Formula, Symmetry, Case, Method, Density of states N(E) averaged over approximately E_F ± 0.2 eV [states/eV per atom], Average band velocity magnitude at E_F [10⁵ m/s]
dhcp Pd, P63/mmc, [11-20] axis strained uniaxially by -0.8%, LDA, 2.198, 2.358